| compound | functional | remark | result |
|---|---|---|---|
| amorphous Ge34Se30Te26S10 | r²SCAN+rVV10 | a learned potential made the glass | harmonic phonon specific heat at 100 K 0.204 J/(g K); harmonic phonon specific heat at 150 K 0.242 J/(g K); harmonic phonon specific heat at 200 K 0.262 J/(g K); harmonic phonon specific heat at 250 K 0.272 J/(g K); harmonic phonon specific heat at 300 K 0.278 J/(g K); harmonic phonon specific heat at 400 K 0.285 J/(g K) |
| non-crystalline Zn0.66Si0.25W0.09O1.43 | DFT (r2SCAN) | a learned potential made the glass | static relative permittivity 9.560 |
| non-crystalline Mo0.51Si0.49 | DFT (r2SCAN) | a learned potential made the glass | KG electrical resistivity at 300 K 205 uOhm cm |
| amorphous Hf77Ti23 oxide | DFT (r2SCAN) | a learned potential made the glass | static relative permittivity 21.722 |